First-principles data

Crystal & Symmetry & Case & Theory & Result & observed \\
\hline
Zr5Cr & P4/mmm, No. 123 & - & DFT (r2SCAN) & calculated band gap 0.00 eV & - \\
AgZn3 & I4/mmm, No. 139 & keeping the PdZn3 lattice & DFT (r2SCAN) & mean distance to the nearest neighbour 2.618 Å; mean distance from the Ag site to its 12 nearest neighbours 2.701 Å & - \\
MgS & P42/mnm & -2% biaxial strain in the (110) plane & HSE06+BSE & refractive index at 589 nm with excitons 2.229 & unstrained MgS (Fm-3m): refractive index = 2.268 (at 589 nm, 298 K) \\
ordered PbZnS1.5Se0.5 & P3m1, No. 156 & - & ωB97X & calculated smallest direct gap 6.103 eV & - \\